Calculated properties

When AlInO3 [R3c] is calculated with LAK (remark: doubtful: it includes the strain energy of another functional's geometry), the ΔEf is -2.6 eV atom⁻¹. We ran LDA on HgAsNI2 [No. 38] and found that its ΔEf is 0.1 eV atom⁻¹. We ran GGA-PBE on ScMg2 [No. 141] and found that its ΔEf is 0.0 eV atom⁻¹. We ran GGA-PBEsol on Fe3GaO [No. 221] and found that its ΔEf is -0.3 eV atom⁻¹.